DFT results

[r2SCAN with HSE06 band edges] beta-gallium(III) oxide (space group C2/m, No. 12), rhodium substituting for gallium, Wyckoff position 4i, 6-fold coordinated by O, average bond length 2.00 Å (remark: the carriers may be the host's own; a charge may not be stable): highest stable charge = 2 e